According to transition-state theory on PBE0-D3(BJ) on r2SCAN+rVV10 geometries, one H2 molecule in amorphous Al2SiO5 (remark: not checked against measurements; a learned potential made the glass; uncertain by an order of magnitude or more; a real film may be far more permeable) has a median log10 gas permeability over 5 cells (mol·m⁻¹·s⁻¹·Pa⁻¹, dilute limit, 25 °C) of -35.7, a median log10 gas permeability over 5 cells (mol·m⁻¹·s⁻¹·Pa⁻¹, dilute limit, 200 °C) of -27.5, a median log10 gas permeability over 5 cells (mol·m⁻¹·s⁻¹·Pa⁻¹, dilute limit, 400 °C) of -23.3 and a median log10 gas permeability over 5 cells (mol·m⁻¹·s⁻¹·Pa⁻¹, dilute limit, 900 °C) of -19.0.
At the transition-state theory on r2SCAN on r2SCAN+rVV10 geometries level, one H2 molecule in non-crystalline Si2N2O (remark: not checked against measurements; a learned potential made the glass; uncertain by an order of magnitude or more; a real film may be far more permeable) shows a median log10 gas permeability over 5 cells (mol·m⁻¹·s⁻¹·Pa⁻¹, dilute limit, 25 °C) of -37.3, a median log10 gas permeability over 5 cells (mol·m⁻¹·s⁻¹·Pa⁻¹, dilute limit, 200 °C) of -28.5, a median log10 gas permeability over 5 cells (mol·m⁻¹·s⁻¹·Pa⁻¹, dilute limit, 400 °C) of -24.0 and a median log10 gas permeability over 5 cells (mol·m⁻¹·s⁻¹·Pa⁻¹, dilute limit, 900 °C) of -19.5.
According to transition-state theory on PBE0-D3(BJ) on r2SCAN+rVV10 geometries, one N2 molecule in non-crystalline Si4O5N2 (remark: not checked against measurements; a learned potential made the glass; uncertain by an order of magnitude or more; a real film may be far more permeable) has a median log10 gas permeability over 5 cells (mol·m⁻¹·s⁻¹·Pa⁻¹, dilute limit, 25 °C) of -46.8, a median log10 gas permeability over 5 cells (mol·m⁻¹·s⁻¹·Pa⁻¹, dilute limit, 200 °C) of -35.1, a median log10 gas permeability over 5 cells (mol·m⁻¹·s⁻¹·Pa⁻¹, dilute limit, 400 °C) of -29.1 and a median log10 gas permeability over 5 cells (mol·m⁻¹·s⁻¹·Pa⁻¹, dilute limit, 900 °C) of -22.9.
According to transition-state theory on rev-vdW-DF2 on r2SCAN+rVV10 geometries, one H2O molecule in hydrogenated amorphous silicon nitride (SiN:H) with 20% H (modelled as Si44N62H26) (remark: not checked against measurements; the glass is a bond-switching model; for the intact gas, which may also react with the glass; may be too low, as a cell with no path isn't counted; uncertain by an order of magnitude or more; a real film may be far more permeable; in some cells the gas reacts beyond the saddle) has a median log10 gas permeability over 4 cells (mol·m⁻¹·s⁻¹·Pa⁻¹, dilute limit, 200 °C) of -31.2 and a median log10 gas permeability over 4 cells (mol·m⁻¹·s⁻¹·Pa⁻¹, dilute limit, 400 °C) of -26.6.
According to transition-state theory on r2SCAN+rVV10, one H2 molecule in amorphous SiO2 of ordinary density, built by bond switching (at one cell's bottleneck, in a ring of 7 Si and 7 O atoms, centred 2.39 Å from the nearest atom of the undisturbed glass, closest contact H to O 2.39 Å) (remark: this method missed its lab check on average over such films; the glass is a bond-switching model; uncertain by an order of magnitude or more; this model of silica is too open, and so too permeable) has a log₁₀ gas permeability in mol·m/(m²·s·Pa), that cell, dilute limit, 25 °C of -16.7, a log₁₀ gas permeability in mol·m/(m²·s·Pa), that cell, dilute limit, 200 °C of -15.2, a log₁₀ gas permeability in mol·m/(m²·s·Pa), that cell, dilute limit, 400 °C of -14.4 and a log₁₀ gas permeability in mol·m/(m²·s·Pa), that cell, dilute limit, 900 °C of -13.4.
According to transition-state theory on rev-vdW-DF2 on r2SCAN+rVV10 geometries, one Ar atom in amorphous SiOCN network in which 11% of the atoms are hydrogen (simulation cell Si40O40N18C10H14) (remark: not checked against measurements; the glass is a bond-switching model; uncertain by an order of magnitude or more; a real film may be far more permeable) has a median log10 gas permeability over 5 cells (mol·m⁻¹·s⁻¹·Pa⁻¹, dilute limit, 200 °C) of -26.9 and a median log10 gas permeability over 5 cells (mol·m⁻¹·s⁻¹·Pa⁻¹, dilute limit, 400 °C) of -23.1.
According to transition-state theory on r2SCAN+rVV10, one NH3 molecule in amorphous sp²-bonded BN (at one cell's bottleneck, in a ring of 8 B and 8 N atoms, centred 2.24 Å from the nearest atom of the undisturbed glass, closest contact H to N 2.07 Å) (remark: not checked against measurements; the glass is a bond-switching model; for the intact gas, which may also react with the glass; a lower path may be missing; uncertain by an order of magnitude or more; a real film may be far more permeable) has a log₁₀ gas permeability in mol·m/(m²·s·Pa), that cell, dilute limit, 200 °C of -32.0 and a log₁₀ gas permeability in mol·m/(m²·s·Pa), that cell, dilute limit, 400 °C of -27.2.
At the transition-state theory on r2SCAN+rVV10 level, one N2 molecule in hydrogenated amorphous silicon carbon nitride (SiCN:H) with 39 at.% H (model composition Si36N22C28H54) (at one cell's bottleneck, centred 1.94 Å from the nearest atom of the undisturbed glass, closest contact N to H 2.20 Å) (remark: not checked against measurements; the glass is a bond-switching model; a lower path may be missing; uncertain by an order of magnitude or more; a real film may be far more permeable) shows a log₁₀ gas permeability in mol·m/(m²·s·Pa), that cell, dilute limit, 25 °C of -24.2, a log₁₀ gas permeability in mol·m/(m²·s·Pa), that cell, dilute limit, 200 °C of -20.7 and a log₁₀ gas permeability in mol·m/(m²·s·Pa), that cell, dilute limit, 400 °C of -18.9.
According to transition-state theory on r2SCAN+rVV10, one Kr atom in non-crystalline ZrO2 (at one cell's bottleneck, in a ring of 5 Zr and 5 O atoms, centred 1.79 Å from the nearest atom of the undisturbed glass, closest contact Kr to O 2.52 Å) (remark: not checked against measurements; a learned potential made the glass; bonds of the glass change; a lower path may be missing; uncertain by an order of magnitude or more; a real film may be far more permeable) has a log₁₀ gas permeability in mol·m/(m²·s·Pa), that cell, dilute limit, 25 °C of -108.9, a log₁₀ gas permeability in mol·m/(m²·s·Pa), that cell, dilute limit, 200 °C of -74.0 and a log₁₀ gas permeability in mol·m/(m²·s·Pa), that cell, dilute limit, 400 °C of -56.3.
At the transition-state theory on r2SCAN on r2SCAN+rVV10 geometries level, one Kr atom in non-crystalline AlN (remark: not checked against measurements; a learned potential made the glass; uncertain by an order of magnitude or more; a real film may be far more permeable; in some cells a lower path may be missing, or the gas only turns or shifts at the saddle) shows a median log10 gas permeability over 5 cells (mol·m⁻¹·s⁻¹·Pa⁻¹, dilute limit, 25 °C) of -174.3, a median log10 gas permeability over 5 cells (mol·m⁻¹·s⁻¹·Pa⁻¹, dilute limit, 200 °C) of -115.3 and a median log10 gas permeability over 5 cells (mol·m⁻¹·s⁻¹·Pa⁻¹, dilute limit, 400 °C) of -85.4.
According to transition-state theory on rev-vdW-DF2 on r2SCAN+rVV10 geometries, one Xe atom in BPSG (Si28B6P4O75 model, Si:B:P = 14:3:2) (remark: not checked against measurements; the glass is a bond-switching model; uncertain by an order of magnitude or more; a real film may be far more permeable; in some cells a lower path may be missing, or counted from a lower form of the glass) has a median log10 gas permeability over 5 cells (mol·m⁻¹·s⁻¹·Pa⁻¹, dilute limit, 25 °C) of -54.2, a median log10 gas permeability over 5 cells (mol·m⁻¹·s⁻¹·Pa⁻¹, dilute limit, 200 °C) of -39.5, a median log10 gas permeability over 5 cells (mol·m⁻¹·s⁻¹·Pa⁻¹, dilute limit, 400 °C) of -32.1 and a median log10 gas permeability over 5 cells (mol·m⁻¹·s⁻¹·Pa⁻¹, dilute limit, 900 °C) of -24.5.
At the transition-state theory on rev-vdW-DF2 on r2SCAN+rVV10 geometries level, one CO2 molecule in carbon-doped oxide (SiCOH) with one CH3 per Si (amorphous Si22C22O33H66 model) (remark: not checked against measurements; the glass is a bond-switching model; uncertain by an order of magnitude or more; a real film may be far more permeable; in some cells a lower path may be missing, or one of the path's saddles is unconfirmed, so the barrier may be too low, or the gas only turns or shifts at the saddle) shows a median log10 gas permeability over 5 cells (mol·m⁻¹·s⁻¹·Pa⁻¹, dilute limit, 25 °C) of -18.1, a median log10 gas permeability over 5 cells (mol·m⁻¹·s⁻¹·Pa⁻¹, dilute limit, 200 °C) of -16.9 and a median log10 gas permeability over 5 cells (mol·m⁻¹·s⁻¹·Pa⁻¹, dilute limit, 400 °C) of -16.3.